DFT results

## Ni in Fm-3m
optB86b-vdW results
N(E) within ~0.2 eV of EF: 1.676 states/eV per atom
average Fermi velocity: 2.777 10⁵ m/s
spin polarization near EF: -79.54 %
isotropic shear modulus μ (Hill approximation): 97.66 GPa
Hill Young's modulus EH: 253.9 GPa
elastic stiffness coefficient c11: 291.8 GPa
measured: shear modulus 76 GPa (fcc), Young's modulus 214 GPa (fcc), C11 245 GPa (fcc)

## CCdPr3 in Pm-3m
GGA-PBE results
N(E) within ~0.2 eV of EF: 4.119 states/eV per atom
spin polarization near EF: 76.35 %
maximum atom-resolved spin moment: 1.973 μB